Relaxed structures from a DFT study of Ga on As's site near the interface of HfO2 on GaAs(110)

They can include metastable forms and reference structures, such as a clean host or a free molecule. Learned potentials proposed many of the starting structures, and made any amorphous part.

A periodic cell (As47Ga49H4Hf39O78, charge +1, net moment 1 μB), relaxed in HSE06:
217
Lattice="11.3358 0 0 0 12.0234 0 -0.0142 0.5917 27.5038" pbc="T T T"
As 7.046 0.121 0.009
Ga 8.2 2.283 0.102
As 1.24 0.115 0.306
As 6.887 4.381 0.288
Ga 2.821 2.053 0.429
As 1.324 4.047 0.439
Ga 8.691 10.378 0.478
Ga 8.497 6.166 0.626
As 7.333 8.324 0.645
Ga 2.648 10.161 0.567
As 1.281 8.088 0.729
Ga 2.622 6.038 0.797
Ga 5.83 0.207 2.193
As 9.804 2.192 2.19
Ga 0.006 0.247 2.4
As 4.293 2.138 2.411
Ga 5.65 4.197 2.411
As 4.302 10.259 2.371
Ga 11.302 4.101 2.454
As 4.317 6.239 2.5
Ga 5.7 8.263 2.492
As 9.945 6.153 2.561
As 9.946 10.27 2.569
Ga 11.237 8.217 2.701
Ga 8.522 2.191 4.303
As 1.42 0.231 4.43
As 7.069 0.205 4.37
Ga 2.906 2.183 4.422
As 1.485 4.2 4.388
As 7.075 4.171 4.415
Ga 2.846 10.255 4.381
Ga 2.863 6.228 4.484
Ga 8.47 6.173 4.5
As 7.102 8.216 4.492
Ga 8.473 10.247 4.513
As 1.434 8.242 4.574
Ga 5.589 0.185 6.326
As 9.985 2.269 6.296
Ga 0.078 4.238 6.375
Ga 5.704 4.196 6.447
As 4.222 10.201 6.424
Ga 0.016 0.245 6.46
As 4.256 2.216 6.47
As 4.281 6.204 6.486
As 9.936 6.217 6.462
Ga 5.674 8.22 6.465
As 9.871 10.291 6.54
Ga 11.317 8.236 6.558
Ga 7.177 0.279 8.315
Ga 8.594 2.218 8.298
As 1.473 4.209 8.385
As 7.122 4.197 8.441
Ga 2.817 10.213 8.443
As 1.41 0.192 8.491
Ga 2.847 2.171 8.467
Ga 2.881 6.198 8.499
Ga 8.539 6.183 8.466
As 1.433 8.191 8.518
As 7.071 8.178 8.485
Ga 8.56 10.069 8.627
As 10.013 2.244 10.315
As 4.316 2.092 10.422
Ga 5.671 4.147 10.427
Ga 0.105 4.215 10.385
Ga 5.633 12 10.378
As 4.267 6.163 10.526
As 9.944 6.176 10.465
Ga 5.65 8.177 10.482
As 4.139 10.115 10.494
Ga 0.039 12.243 10.548
Ga 0.077 8.12 10.555
As 10.029 10.173 10.562
Ga 8.517 2.289 12.216
As 7.309 12.174 12.161
As 1.581 4.149 12.324
As 7.04 4.187 12.437
Ga 8.4 6.204 12.372
As 7.04 8.22 12.467
Ga 8.584 10.11 12.543
Ga 2.713 10.179 12.548
Ga 2.958 2.088 12.572
As 1.459 8.08 12.593
As 1.375 12.223 12.645
Ga 3.005 6.12 12.671
Ga 5.702 12.078 13.924
Ga 0.029 4.478 14.147
As 10.023 2.337 14.174
As 9.693 6.214 14.407
Ga 11.18 8.176 14.439
As 4.188 10.219 14.411
As 4.387 2.045 14.537
Ga 5.716 4.156 14.535
Ga 5.669 8.23 14.524
Ga 11.126 12.24 14.644
As 9.815 10.19 14.691
As 4.32 6.174 14.762
H 8.987 2.428 15.273
O 1.175 5.06 15.43
O 6.505 11.681 15.585
H 6.634 8.462 15.731
O 7.023 4.125 15.963
O 0.4 8.022 16.323
O 0.078 0.747 16.512
Hf 4.367 11.946 16.621
Hf 8.329 5.623 16.747
Hf 1.563 6.258 16.839
O 8.66 7.886 17.211
O 9.051 3.821 17.316
Hf 10.234 9.066 17.346
O 3.074 1.217 17.449
O 6.53 6.299 17.44
Hf 7.231 11.615 17.384
O 5.855 1.198 17.456
O 2.736 10.777 17.48
Hf 6.92 2.871 17.63
O 3.234 7.497 17.63
O 8.528 1.316 17.697
Hf 10.384 2.344 17.665
O 2.888 4.929 17.718
O 5.366 10.525 17.761
O 8.973 10.658 17.816
O 5.087 3.789 17.858
O 0.224 5.549 18.05
Hf 4.635 5.948 18.02
Hf 1.295 12.214 18.063
O 1.077 2.474 18.213
Hf 3.201 3.034 18.394
Hf 3.698 9.309 18.477
O 8.715 5.959 18.747
O 0.059 10.433 18.676
Hf 7.416 7.574 18.933
O 10.813 0.947 19.136
O 10.626 7.951 19.065
O 5.272 7.759 19.23
O 7.25 11.796 19.488
Hf 9.321 11.712 19.602
O 7.149 3.226 19.666
O 10.413 3.47 19.68
Hf 10.545 5.942 19.651
O 2.15 9.09 19.865
O 7.671 9.281 19.877
O 1.936 0.694 19.984
O 4.334 2.156 20.046
O 4.908 5.238 19.989
O 2.242 3.763 20.058
O 4.209 10.365 20.213
Hf 0.716 2.421 20.445
Hf 0.158 9.172 20.379
Hf 6.275 10.489 20.654
O 7.24 6.826 20.829
Hf 8.769 3.403 20.935
O 8.934 1.262 20.979
Hf 5.521 3.464 20.975
O 0.663 6.385 21.05
O 10.118 10.61 21.085
Hf 3.488 0.603 21.25
O 9.397 5.294 21.231
Hf 5.252 6.811 21.26
O 3.283 7.075 21.453
Hf 2.261 5.169 21.571
O 5.418 12.115 21.614
O 10.05 8.057 21.687
Hf 3.118 9.171 21.742
O 5.28 8.833 21.883
O 0.158 1.293 22.092
O 0.894 3.698 22.123
O 7.21 4.338 22.119
O 1.136 8.925 22.232
O 4.102 4.282 22.252
O 7.522 10.855 22.345
O 2.887 1.873 22.597
Hf 8.166 6.266 22.584
O 3.052 11.069 22.564
O 5.922 2.323 22.72
Hf 9.19 9.585 22.743
Hf 9.662 0.909 22.874
O 9.306 2.997 22.86
Hf 0.19 7.255 23.064
O 5.867 6.516 23.182
O 7.738 8.273 23.335
O 1.77 5.905 23.387
Hf 6.252 12.278 23.407
O 9.978 6.066 23.622
Hf 0.948 2.416 23.751
O 10.021 11.152 23.802
Hf 5.801 8.658 23.914
O 3.524 8.848 23.95
Hf 4.216 3.045 23.971
Hf 7.584 3.188 24.012
O 7.902 1.144 24.05
O 10.246 8.608 24.185
O 5.532 10.611 24.307
O 4.586 0.957 24.49
O 7.803 5.324 24.481
O 10.712 1.453 24.616
Hf 3.412 11.383 24.556
O 1.712 12.436 24.676
O 2.417 3.225 24.844
O 3.996 5.049 24.792
O 0.176 4.238 24.906
O 5.911 3.546 25.02
Hf 5.806 5.691 25.191
O 0.872 7.287 25.173
Hf 2.022 5.259 25.288
O 0.944 9.876 25.346
Hf 9.806 5.097 25.377
Hf 11.295 11.675 25.399
O 5.688 7.63 25.561
Hf 2.539 8.547 25.668
O 8.804 3.385 25.796
Hf 10.723 8.58 26.085
O 3.402 10.322 26.315
O 3.098 6.781 26.427
O 9.729 6.788 26.573
O 10.001 10.439 26.609
H 3.885 2.615 26.795
H 6.417 8.864 26.954

A periodic cell (As47Ga49H4Hf39O78), relaxed in HSE06:
217
Lattice="11.3358 0 0 0 12.0234 0 -0.0142 0.5917 27.5038" pbc="T T T"
Ga 8.195 2.287 0.111
As 1.222 0.121 0.304
As 6.871 4.385 0.286
Ga 2.799 2.069 0.425
As 1.292 4.065 0.427
Ga 8.672 10.397 0.477
Ga 8.465 6.186 0.617
As 7.306 8.346 0.644
Ga 2.637 10.169 0.571
As 1.266 8.096 0.726
Ga 2.606 6.045 0.8
Ga 5.826 0.221 2.155
As 9.787 2.207 2.188
Ga 11.319 0.256 2.401
As 4.266 2.146 2.397
Ga 11.267 4.129 2.448
Ga 5.625 4.205 2.416
As 4.282 10.277 2.368
As 4.294 6.252 2.508
Ga 5.678 8.28 2.504
As 9.907 6.174 2.553
As 9.92 10.284 2.572
Ga 11.209 8.23 2.7
As 7.019 0.218 4.309
Ga 8.492 2.183 4.303
As 1.391 0.243 4.425
Ga 2.866 2.208 4.41
As 1.449 4.221 4.372
As 7.057 4.178 4.415
Ga 2.82 10.266 4.389
Ga 2.831 6.249 4.496
Ga 8.445 6.187 4.508
As 7.082 8.233 4.501
Ga 8.438 10.283 4.522
As 1.393 8.263 4.578
As 9.96 2.276 6.302
Ga 5.641 0.214 6.359
As 4.224 2.21 6.415
Ga 0.059 4.241 6.375
Ga 5.671 4.184 6.446
As 4.211 10.239 6.394
Ga 11.322 0.25 6.462
As 4.273 6.215 6.485
As 9.923 6.227 6.466
Ga 5.645 8.253 6.476
Ga 11.27 8.274 6.572
As 9.802 10.326 6.584
Ga 7.158 0.275 8.204
Ga 8.586 2.187 8.331
Ga 2.866 2.159 8.443
As 1.474 4.197 8.383
As 7.12 4.183 8.43
Ga 2.829 10.22 8.424
As 1.405 0.192 8.486
Ga 2.866 6.2 8.493
Ga 8.512 6.187 8.464
As 1.427 8.201 8.514
As 7.072 8.192 8.487
Ga 8.476 10.161 8.732
As 10.026 2.241 10.332
As 4.365 2.037 10.39
Ga 5.67 4.125 10.41
Ga 0.111 4.212 10.388
Ga 5.77 11.947 10.36
As 4.264 6.144 10.524
As 9.943 6.169 10.459
Ga 5.645 8.161 10.473
As 4.168 10.122 10.478
Ga 0.08 8.115 10.555
As 10.046 10.158 10.594
Ga 0.044 12.236 10.552
Ga 8.53 2.281 12.229
As 7.337 12.161 12.224
As 1.6 4.13 12.323
As 7.043 4.176 12.432
Ga 8.406 6.195 12.369
Ga 2.997 2.066 12.536
As 7.044 8.213 12.468
Ga 2.738 10.167 12.526
As 1.476 8.065 12.589
Ga 8.602 10.097 12.565
As 1.401 12.212 12.639
Ga 3.016 6.106 12.672
Ga 5.705 12.071 13.935
Ga 0.05 4.458 14.146
As 10.043 2.323 14.19
As 9.71 6.197 14.406
Ga 11.202 8.161 14.437
As 4.187 10.209 14.416
As 4.384 2.039 14.543
Ga 5.725 4.144 14.529
Ga 5.678 8.225 14.524
Ga 11.16 12.228 14.635
As 9.85 10.176 14.707
As 4.332 6.163 14.772
H 9.014 2.399 15.299
O 1.186 5.045 15.437
O 6.497 11.665 15.606
H 6.633 8.46 15.741
O 7.035 4.117 15.967
O 0.416 8.007 16.33
O 0.095 0.738 16.518
Hf 4.378 11.936 16.619
Hf 8.341 5.612 16.742
Hf 1.576 6.25 16.837
O 8.673 7.885 17.213
O 9.065 3.814 17.319
Hf 10.246 9.064 17.339
O 6.543 6.294 17.44
Hf 7.235 11.606 17.396
O 3.089 1.208 17.46
O 5.868 1.194 17.464
O 2.745 10.769 17.483
Hf 6.931 2.866 17.632
O 3.242 7.492 17.634
O 8.543 1.307 17.71
Hf 10.398 2.335 17.656
O 2.9 4.922 17.723
O 5.374 10.519 17.777
O 8.979 10.651 17.825
O 5.099 3.783 17.86
Hf 4.646 5.944 18.011
O 0.24 5.543 18.057
Hf 1.309 12.208 18.065
O 1.089 2.472 18.214
Hf 3.214 3.028 18.396
Hf 3.706 9.303 18.48
O 8.726 5.953 18.745
O 0.07 10.43 18.675
Hf 7.427 7.567 18.928
O 10.827 0.946 19.137
O 10.636 7.947 19.066
O 5.28 7.754 19.227
O 7.258 11.793 19.498
Hf 9.33 11.716 19.599
O 7.158 3.224 19.669
O 10.424 3.47 19.683
Hf 10.554 5.939 19.65
O 2.156 9.085 19.867
O 7.67 9.274 19.879
O 1.945 0.691 19.988
O 4.345 2.152 20.05
O 4.918 5.235 19.987
O 2.255 3.759 20.061
O 4.213 10.361 20.219
Hf 0.726 2.42 20.443
Hf 0.164 9.169 20.378
Hf 6.28 10.484 20.657
O 7.248 6.821 20.827
Hf 8.779 3.403 20.935
O 8.941 1.262 20.977
Hf 5.53 3.463 20.978
O 0.67 6.384 21.052
O 10.122 10.61 21.083
O 9.404 5.294 21.233
Hf 3.495 0.602 21.253
Hf 5.26 6.808 21.256
O 3.29 7.072 21.451
Hf 2.266 5.169 21.573
O 5.423 12.109 21.621
O 10.055 8.057 21.686
Hf 3.122 9.168 21.746
O 5.284 8.83 21.884
O 0.163 1.294 22.09
O 0.897 3.7 22.12
O 7.218 4.335 22.121
O 1.14 8.923 22.231
O 4.109 4.282 22.253
O 7.525 10.853 22.349
O 2.89 1.874 22.595
Hf 8.17 6.265 22.586
O 3.052 11.068 22.564
O 5.925 2.32 22.719
Hf 9.194 9.584 22.743
Hf 9.667 0.905 22.872
O 9.313 2.995 22.858
Hf 0.193 7.255 23.067
O 5.873 6.514 23.178
O 7.741 8.272 23.335
O 1.775 5.907 23.387
Hf 6.255 12.277 23.414
O 9.98 6.066 23.624
Hf 0.946 2.42 23.75
O 10.023 11.152 23.8
Hf 5.802 8.653 23.915
O 7.909 1.144 24.044
Hf 4.22 3.045 23.971
Hf 7.596 3.188 24.017
O 3.523 8.847 23.952
O 10.249 8.609 24.183
O 5.532 10.607 24.307
O 4.585 0.956 24.488
O 7.807 5.326 24.482
O 10.712 1.453 24.614
Hf 3.41 11.382 24.557
O 1.712 12.439 24.673
O 2.417 3.23 24.834
O 4 5.047 24.798
O 0.176 4.238 24.896
O 5.917 3.542 25.016
Hf 5.811 5.687 25.199
O 0.869 7.287 25.172
Hf 2.023 5.261 25.292
O 0.941 9.88 25.341
Hf 9.812 5.102 25.384
Hf 11.295 11.678 25.406
O 5.69 7.625 25.559
Hf 2.532 8.549 25.674
O 8.809 3.391 25.793
Hf 10.715 8.586 26.09
O 3.397 10.325 26.314
O 3.095 6.784 26.426
O 9.714 6.801 26.568
O 9.994 10.441 26.605
H 3.85 2.632 26.777
H 6.382 8.908 26.96
As 7.019 0.724 27.463

A periodic cell (As47Ga49H4Hf39O78, net moment 2 μB), relaxed in HSE06:
217
Lattice="11.3358 0 0 0 12.0234 0 -0.0142 0.5917 27.5038" pbc="T T T"
As 7.056 0.115 0.002
Ga 8.215 2.274 0.109
As 1.249 0.108 0.305
As 6.899 4.373 0.285
Ga 2.834 2.047 0.437
As 1.329 4.04 0.437
Ga 8.7 10.374 0.478
Ga 8.506 6.161 0.629
As 7.341 8.318 0.648
Ga 2.66 10.156 0.572
As 1.291 8.081 0.721
Ga 2.631 6.029 0.797
Ga 5.852 0.191 2.201
As 9.811 2.179 2.197
Ga 0.017 0.235 2.404
As 4.305 2.121 2.418
Ga 5.664 4.178 2.415
As 4.312 10.247 2.373
Ga 11.312 4.086 2.461
As 4.33 6.218 2.496
Ga 5.706 8.248 2.501
As 9.95 6.137 2.564
As 9.957 10.256 2.56
Ga 11.244 8.2 2.7
Ga 8.525 2.167 4.32
As 1.433 0.217 4.428
As 7.073 0.182 4.374
Ga 2.924 2.163 4.443
As 1.487 4.171 4.399
As 7.079 4.151 4.424
Ga 2.852 10.236 4.388
Ga 2.875 6.197 4.482
Ga 8.47 6.159 4.508
As 7.105 8.204 4.498
Ga 8.492 10.231 4.513
As 1.459 8.206 4.553
As 9.966 2.232 6.324
Ga 5.622 0.141 6.366
Ga 0.057 4.205 6.383
As 4.216 10.18 6.428
Ga 0.018 0.218 6.455
As 4.271 2.179 6.492
Ga 5.702 4.171 6.463
As 4.285 6.182 6.489
As 9.934 6.193 6.467
Ga 0.008 8.2 6.533
Ga 5.673 8.203 6.479
As 9.938 10.225 6.497
Ga 8.554 2.17 8.338
Ga 7.145 0.224 8.385
As 1.461 4.205 8.387
As 1.403 0.187 8.493
Ga 2.834 2.173 8.482
As 7.118 4.182 8.456
Ga 2.876 6.194 8.503
Ga 8.509 6.187 8.467
As 1.434 8.178 8.515
As 7.085 8.2 8.483
Ga 8.562 10.138 8.534
Ga 2.811 10.206 8.455
As 10.008 2.245 10.33
Ga 5.584 12.116 10.315
Ga 0.088 4.221 10.388
Ga 5.641 4.165 10.431
As 4.234 2.149 10.486
As 4.264 6.195 10.532
As 9.931 6.181 10.46
Ga 0.062 8.134 10.546
Ga 5.639 8.225 10.467
As 4.138 10.168 10.502
As 10.015 10.166 10.526
Ga 0.021 12.234 10.55
As 7.274 12.181 12.146
Ga 8.497 2.279 12.22
As 1.539 4.18 12.349
As 7.027 4.19 12.437
Ga 8.38 6.213 12.36
As 7.025 8.233 12.462
Ga 8.568 10.127 12.502
Ga 2.705 10.195 12.533
Ga 2.907 2.128 12.596
As 1.447 8.096 12.593
Ga 2.988 6.14 12.671
As 1.358 12.234 12.653
Ga 5.692 12.095 13.912
As 9.998 2.339 14.189
Ga 11.323 4.494 14.158
As 9.664 6.237 14.41
Ga 11.167 8.19 14.43
As 4.171 10.235 14.411
Ga 5.703 4.161 14.531
Ga 5.657 8.249 14.52
As 4.367 2.054 14.553
Ga 11.115 12.241 14.634
As 9.791 10.197 14.682
As 4.309 6.184 14.77
H 8.953 2.409 15.282
O 1.141 5.048 15.451
O 6.487 11.696 15.59
H 6.614 8.478 15.737
O 7.018 4.131 15.968
O 0.398 8.024 16.32
O 0.078 0.748 16.516
Hf 4.369 11.954 16.611
Hf 8.325 5.621 16.739
Hf 1.565 6.264 16.83
O 8.659 7.901 17.216
O 9.058 3.825 17.313
Hf 10.234 9.076 17.333
O 6.532 6.308 17.441
Hf 7.227 11.617 17.38
O 3.078 1.218 17.459
O 5.859 1.203 17.466
O 2.736 10.781 17.48
Hf 6.923 2.875 17.629
O 3.236 7.505 17.635
O 8.532 1.319 17.704
Hf 10.388 2.343 17.651
O 2.894 4.932 17.711
O 5.369 10.529 17.762
O 8.972 10.665 17.817
O 5.093 3.794 17.866
Hf 4.636 5.956 18.011
O 0.246 5.564 18.07
Hf 1.298 12.219 18.059
O 1.08 2.48 18.211
Hf 3.207 3.039 18.389
Hf 3.702 9.318 18.472
O 8.72 5.964 18.742
O 0.061 10.441 18.671
Hf 7.422 7.578 18.927
O 10.817 0.954 19.134
O 10.627 7.962 19.062
O 5.276 7.765 19.231
O 7.252 11.799 19.488
Hf 9.322 11.721 19.594
O 7.155 3.231 19.666
O 10.418 3.476 19.68
Hf 10.546 5.956 19.652
O 2.152 9.097 19.864
O 7.674 9.283 19.88
O 1.938 0.696 19.985
O 4.34 2.158 20.048
O 4.909 5.244 19.989
O 2.25 3.766 20.055
O 4.211 10.371 20.213
Hf 0.72 2.427 20.437
Hf 0.161 9.182 20.373
Hf 6.279 10.492 20.651
O 7.246 6.828 20.827
Hf 8.776 3.407 20.933
O 8.935 1.266 20.977
Hf 5.526 3.469 20.973
O 0.667 6.386 21.055
O 10.119 10.618 21.081
Hf 3.493 0.605 21.245
O 9.4 5.299 21.232
Hf 5.258 6.817 21.254
O 3.288 7.078 21.452
Hf 2.267 5.171 21.569
O 5.422 12.116 21.615
O 10.055 8.061 21.683
Hf 3.12 9.174 21.74
O 5.283 8.838 21.882
O 0.162 1.296 22.086
O 0.902 3.7 22.12
O 7.215 4.339 22.12
O 1.139 8.929 22.228
O 4.105 4.28 22.252
O 7.527 10.858 22.344
O 2.892 1.873 22.596
Hf 8.168 6.267 22.583
O 3.056 11.07 22.561
O 5.927 2.324 22.716
Hf 9.195 9.586 22.741
Hf 9.668 0.908 22.869
O 9.313 2.998 22.857
Hf 0.197 7.257 23.061
O 5.872 6.518 23.178
O 7.742 8.275 23.334
O 1.778 5.905 23.385
Hf 6.257 12.279 23.407
O 9.982 6.069 23.621
Hf 0.955 2.415 23.746
O 10.028 11.153 23.798
Hf 5.803 8.656 23.912
O 3.529 8.852 23.949
O 7.909 1.145 24.046
Hf 4.223 3.043 23.969
Hf 7.595 3.188 24.013
O 10.252 8.61 24.182
O 5.539 10.61 24.304
O 4.59 0.955 24.488
O 7.808 5.326 24.48
O 10.72 1.451 24.612
Hf 3.418 11.378 24.554
O 1.72 12.436 24.669
O 2.423 3.224 24.84
O 4.005 5.045 24.792
O 0.181 4.239 24.9
O 5.919 3.543 25.017
Hf 5.814 5.688 25.195
O 0.879 7.287 25.168
Hf 2.029 5.257 25.289
O 0.954 9.876 25.338
Hf 9.813 5.097 25.376
Hf 11.304 11.674 25.398
O 5.691 7.627 25.559
Hf 2.544 8.545 25.673
O 8.814 3.383 25.788
Hf 10.731 8.579 26.084
O 3.412 10.319 26.313
O 3.105 6.776 26.421
O 9.738 6.788 26.569
O 10.01 10.436 26.6
H 3.888 2.615 26.792
H 6.427 8.858 26.957

A periodic cell (As47Ga49H4Hf39O78, charge -1, net moment 1 μB), relaxed in HSE06:
217
Lattice="11.3358 0 0 0 12.0234 0 -0.0142 0.5917 27.5038" pbc="T T T"
Ga 8.215 2.276 0.117
As 1.236 0.113 0.301
As 6.888 4.376 0.282
Ga 2.82 2.059 0.432
As 1.307 4.055 0.425
Ga 8.686 10.391 0.48
Ga 8.479 6.179 0.622
As 7.32 8.338 0.645
Ga 2.653 10.163 0.576
As 1.28 8.088 0.718
Ga 2.621 6.035 0.8
Ga 5.853 0.203 2.172
As 9.799 2.192 2.191
Ga 0 0.242 2.405
As 4.284 2.128 2.405
Ga 5.646 4.184 2.42
As 4.298 10.263 2.371
Ga 11.281 4.113 2.454
As 4.316 6.229 2.5
Ga 5.692 8.265 2.512
As 9.918 6.159 2.556
As 9.934 10.269 2.565
Ga 11.223 8.214 2.701
As 7.032 0.194 4.33
Ga 8.502 2.159 4.315
As 1.411 0.227 4.423
Ga 2.883 2.19 4.428
As 1.455 4.195 4.38
As 7.066 4.157 4.424
Ga 2.838 10.247 4.401
Ga 2.853 6.216 4.49
Ga 8.45 6.171 4.517
As 7.091 8.22 4.508
Ga 8.468 10.262 4.533
As 1.435 8.224 4.552
As 9.95 2.234 6.321
Ga 5.676 0.208 6.411
As 4.23 2.191 6.438
Ga 0.041 4.207 6.38
As 4.223 10.235 6.406
Ga 11.329 0.213 6.456
Ga 5.671 4.169 6.461
As 4.281 6.202 6.487
As 9.925 6.2 6.471
Ga 5.653 8.244 6.494
Ga 11.313 8.229 6.539
As 9.89 10.24 6.541
Ga 7.134 0.196 8.303
Ga 8.527 2.135 8.336
As 1.458 4.196 8.385
As 7.115 4.17 8.444
Ga 2.827 10.213 8.436
As 1.401 0.185 8.489
Ga 2.847 2.167 8.462
Ga 2.865 6.194 8.498
Ga 8.485 6.187 8.464
As 1.434 8.186 8.511
As 7.095 8.207 8.485
Ga 8.504 10.215 8.635
As 10.005 2.231 10.328
Ga 5.692 12.07 10.31
Ga 5.641 4.143 10.417
Ga 0.083 4.207 10.386
As 4.273 2.102 10.461
As 4.265 6.177 10.531
As 9.931 6.171 10.454
Ga 5.641 8.208 10.455
As 4.16 10.167 10.491
Ga 0.022 12.223 10.55
Ga 0.073 8.121 10.551
As 10.04 10.141 10.56
Ga 8.511 2.268 12.228
As 7.296 12.169 12.202
As 1.552 4.162 12.343
As 7.034 4.178 12.432
Ga 8.386 6.205 12.357
As 7.029 8.225 12.463
Ga 8.585 10.114 12.519
Ga 2.726 10.18 12.515
Ga 2.937 2.11 12.565
As 1.466 8.077 12.597
As 1.38 12.222 12.646
Ga 2.998 6.123 12.671
Ga 5.697 12.086 13.926
As 10.02 2.328 14.203
Ga 0.006 4.479 14.155
As 9.677 6.223 14.411
Ga 11.185 8.177 14.429
As 4.17 10.224 14.417
Ga 5.713 4.147 14.524
Ga 5.665 8.242 14.521
As 4.365 2.047 14.556
Ga 11.145 12.228 14.624
As 9.819 10.185 14.7
As 4.323 6.171 14.778
H 8.98 2.385 15.304
O 1.152 5.038 15.455
O 6.48 11.679 15.613
H 6.612 8.474 15.748
O 7.029 4.123 15.972
O 0.41 8.012 16.33
O 0.091 0.738 16.521
Hf 4.377 11.945 16.609
Hf 8.334 5.61 16.735
Hf 1.573 6.258 16.829
O 8.667 7.9 17.218
O 9.068 3.818 17.318
Hf 10.242 9.074 17.327
O 6.543 6.302 17.441
Hf 7.229 11.61 17.394
O 3.089 1.21 17.468
O 5.868 1.2 17.474
O 2.741 10.774 17.483
Hf 10.399 2.334 17.639
Hf 6.93 2.87 17.631
O 3.242 7.501 17.636
O 8.543 1.311 17.713
O 2.901 4.927 17.717
O 5.373 10.525 17.781
O 8.976 10.659 17.828
O 5.101 3.788 17.867
Hf 4.643 5.953 18.001
O 0.258 5.558 18.074
Hf 1.308 12.213 18.061
O 1.088 2.479 18.211
Hf 3.216 3.035 18.39
Hf 3.707 9.312 18.475
O 8.729 5.959 18.74
O 0.067 10.439 18.674
Hf 7.429 7.572 18.923
O 10.827 0.956 19.135
O 10.633 7.957 19.064
O 5.281 7.76 19.228
O 7.259 11.798 19.499
Hf 9.331 11.724 19.594
O 7.16 3.23 19.669
O 10.425 3.479 19.684
Hf 10.553 5.951 19.65
O 2.155 9.092 19.865
O 7.669 9.277 19.881
O 1.943 0.694 19.988
O 4.916 5.24 19.987
O 4.347 2.155 20.051
O 2.259 3.762 20.057
O 4.211 10.367 20.218
Hf 0.725 2.427 20.435
Hf 0.163 9.178 20.372
Hf 6.28 10.488 20.654
O 7.251 6.824 20.825
Hf 8.783 3.408 20.932
O 8.941 1.267 20.976
Hf 5.531 3.468 20.975
O 0.671 6.386 21.055
O 10.121 10.617 21.081
Hf 3.495 0.604 21.249
O 9.404 5.3 21.233
Hf 5.263 6.814 21.25
O 3.292 7.076 21.45
Hf 2.27 5.172 21.57
O 5.423 12.111 21.621
O 10.057 8.061 21.683
Hf 3.122 9.172 21.743
O 5.286 8.835 21.882
O 0.165 1.297 22.084
O 0.902 3.702 22.117
O 7.22 4.338 22.122
O 1.141 8.927 22.228
O 4.109 4.282 22.253
O 7.527 10.856 22.346
O 2.894 1.875 22.594
Hf 8.17 6.268 22.584
O 3.053 11.07 22.561
O 5.927 2.322 22.715
Hf 9.197 9.586 22.742
Hf 9.672 0.907 22.868
O 9.319 2.998 22.855
Hf 0.197 7.257 23.064
O 5.876 6.516 23.174
O 7.743 8.276 23.334
O 1.781 5.907 23.385
Hf 6.258 12.279 23.411
O 9.983 6.07 23.622
Hf 0.951 2.42 23.745
O 10.027 11.154 23.797
Hf 5.802 8.653 23.913
O 3.528 8.849 23.95
O 7.913 1.145 24.039
Hf 4.225 3.044 23.97
Hf 7.603 3.189 24.016
O 10.254 8.612 24.18
O 5.537 10.608 24.303
O 4.589 0.955 24.486
O 7.81 5.33 24.481
O 10.718 1.453 24.609
Hf 3.413 11.379 24.555
O 1.719 12.441 24.667
O 2.421 3.23 24.831
O 4.008 5.044 24.797
O 0.181 4.24 24.892
O 5.923 3.541 25.013
Hf 5.818 5.685 25.202
O 0.876 7.289 25.166
Hf 2.029 5.26 25.292
O 0.951 9.882 25.332
Hf 9.817 5.103 25.382
Hf 11.304 11.678 25.404
O 5.693 7.624 25.557
Hf 2.537 8.548 25.677
O 8.818 3.389 25.783
Hf 10.724 8.585 26.089
O 3.408 10.323 26.31
O 3.103 6.78 26.418
O 9.726 6.8 26.564
O 10.006 10.44 26.598
H 3.862 2.627 26.773
H 6.399 8.902 26.96
As 7.033 0.716 27.464
